Calculated properties

Task: estimate the DFT-r2SCAN result for KNa2ThF8 [I-4m2].
Answer: net spin moment 0.08 μB/atom